Simulation summary

[RPBE//r2SCAN+rVV10] low-cristobalite SiO2(101) with 4.9 single silanol groups per square nanometre, reaction O-MoCl4* + HCOOH → O-MoCl3(O2CH)* + HCl (co-reactant's ligand exchange; following O-H* + MoCl5 → O-MoCl4* + HCl; the grafted Mo is bonded to one O of the surface), surface supercell of 1.63 nm² (remark: r2SCAN+rVV10 missed its lab check on barriers; a lower path may exist): activation barrier (from the adsorbed state) = 0.91 eV, transition-state energy (relative to the separated reactants) = 0.79 eV, reverse barrier (from the adsorbed products) = 0.11 eV
[optB88-vdW//r2SCAN+rVV10] Si(100)-(2×1), with one H on each dimer atom, reaction Si-H* + Ru(EtCp)(dmpd) → Si-Ru(EtCp)* + Hdmpd (Ru(EtCp)(dmpd) = (2,4-dimethylpentadienyl)(ethylcyclopentadienyl)ruthenium), 1.18 nm² cell (remark: r2SCAN+rVV10 missed its lab check on barriers; crowded by its periodic images): activation barrier (from the adsorbed state) = 1.52 eV, transition-state energy (relative to the separated reactants) = 0.65 eV